DFT results

Compound & Case & Theory & Remark & Nearest-neighbour distance d$_{NN}$ of Re (neighbour: Se), charge +2 [Å] & Displacement of Re from the lattice site in charge state +2 [Å] & Nearest-neighbour distance d$_{NN}$ of Re (neighbour: Se), charge +1 [Å] & Displacement of Re from the lattice site in charge state +1 [Å] \\
\hline
monoclinic arsenic selenide & $\mathrm{Re_{As}}$ center, on the 4e site with 3 Se neighbours at a mean 2.43 Å & r2SCAN+rVV10 & this charge state isn't settled & 2.30 & 0.53 & 2.37 & 0.52 \\